PBE+D3(BJ) predicts that TiSn3S3Se5 (space group P3m1) has a unit-cell edge length a of 3.706 Å, a c-axis length of 23.58 Å, a ρ_calc of 5.298 g/cm³, a ⟨d_NN⟩ of 2.617 Å, a shortest Sn–neighbor distance in the first coordination shell of 2.598 Å and a first-shell Sn bond distance (max.) of 2.693 Å.
r²SCAN predicts that defect chalcopyrite CdIn2Te4 (space group I-4) has a unit-cell edge length a of 6.361 Å, a c-axis length of 12.58 Å, a ρ_calc of 5.562 g/cm³ and a ⟨d_NN⟩ of 2.822 Å. Measurements on it find a = 6.205, c = 12.41 Å (defect chalcopyrite, 298 K) and a density of 5.9 g/cm³ (defect chalcopyrite).